Simulation summary

| Formula | Symmetry | Functional | Calculated widest band gap in the vicinity of the Fermi level [eV] | Calculated HOMO-LUMO gap [eV] |
|---|---|---|---|---|
| Cd2Zn4S3Te3 | #8 | r²SCAN | 1.006 | 1.006 |
| Ge5SiN8 | #166 | GGA-PBE | 2.238 | 2.238 |